Crystal  Space group  Case  Method  Volume [Å³/atom]
PtCo7  P-6m2  -  SevenNet-0 (machine-learned potential)  11.6
PdO₂F₅  #1  at a pressure of 0.5 GPa  DFT-LDA  11.1
Zr₃Ga₄  #71  -  SevenNet-l3i5 (machine-learned potential)  18.9
Al₃BN₃P  #8  -  PET-OMat-S (machine-learned potential)  11.4
SrYF₅  #15  -  DFT (PBEsol)  13.4
PtCuAl₆  #187  -  r2SCAN meta-GGA  15.5
In₃AlP₂Sb₂  #35  -  r2SCAN meta-GGA  28.7
Cd₂Zn₄S₃Se₃  #156  -  HSE12s  23.3
Ge₂S₃H₂  #148  (0001) plane strained biaxially by -1.5%  r2SCAN+D3(BJ)  20.0
Ta₈N  #136  -  DFT (PBEsol)  16.3
CsKBi₃  #69  -  r2SCAN meta-GGA  46.2
Ti₈FeCo₃In₄  #1  at a pressure of 4 GPa  DFT (PBEsol)  15.8
Y4GaInN6  C2/m  -  r2SCAN meta-GGA  13.6
SnGeSe2  C2/m  -1% uniaxial strain along [0001]  DFT (PBEsol)  23.7
TiVWCo₉  #160  (112̄0) plane strained biaxially by -2.4%  DFT (PBEsol)  10.5
MgMnRu₄Ga₂  #123  at a pressure of 7.5 GPa  PET-OMat-S (machine-learned potential)  13.4